* InGaSe₂ (space group R3m), tellurium-for-selenium substitution (Te_Se) (next to 3 In), on 1 of 14 sublattice sites: PBE+D3(BJ) lattice parameter a 3.907 angstrom, cell parameter along the c axis 24.65 angstrom, avg. dopant–NN distance (3 neighbors) 2.795 angstrom, ΔV_atom/V_atom 1.716 %
* Si4Ge3Sn (space group P3m1), As substituting for Ge (site 1 of 3), 1 in 12: r²SCAN lattice parameter a 3.998 angstrom, cell parameter along the c axis 13.12 angstrom, avg. dopant–NN distance (4 neighbors) 2.486 angstrom, ΔV_atom/V_atom 0.152 %
* Sn₃Si₅ (space group P1), antimony-for-silicon substitution (Sb_Si) (site 4 of 5), on 1 of 20 sublattice sites: GGA-PBEsol lattice parameter a 4.145 angstrom, cell parameter along the b axis 7.215 angstrom, cell parameter along the c axis 7.217 angstrom, avg. dopant–NN distance (4 neighbors) 2.759 angstrom, ΔV_atom/V_atom 1.970 %
* LuRu₃C (space group Cmmm), biaxially strained by +2.4% in the ordered crystal's own (110) plane: GGA-PBEsol lattice parameter a 5.678 angstrom, cell parameter along the b axis 5.912 angstrom, cell parameter along the c axis 4.181 angstrom
* Pt₂Se₃Te (space group P3m1), iodine-for-selenium substitution (I_Se) (site 2 of 3), 3.7% I doping: r2SCAN+D3(BJ) lattice parameter a 3.832 angstrom, cell parameter along the c axis 10.30 angstrom, avg. dopant–NN distance (3 neighbors) 2.725 angstrom, ΔV_atom/V_atom 1.050 %
* Ta₆C₅Si, (100) thin film, approximately 10 Å thick, {110} in cubic notation: GGA-PBE lattice parameter a 4.611 angstrom, cell parameter along the b axis 6.516 angstrom, average distance from each atom to its closest neighbor 2.171 angstrom, thickness between the outermost atoms 7.934 angstrom
* CoAgAl4 (space group R-3m), Pd substituting for Co, 1 in 4: GGA-PBE lattice parameter a 4.165 angstrom, cell parameter along the c axis 20.78 angstrom, avg. dopant–NN distance (8 neighbors) 2.574 angstrom, ΔV_atom/V_atom 1.755 %
* In₂GaSbAs₂ (space group P3m1), zinc-for-gallium substitution (Zn_Ga), on 1 of 4 sublattice sites: GGA-PBE lattice parameter a 4.359 angstrom, cell parameter along the c axis 10.75 angstrom, avg. dopant–NN distance (4 neighbors) 2.605 angstrom, ΔV_atom/V_atom -0.483 %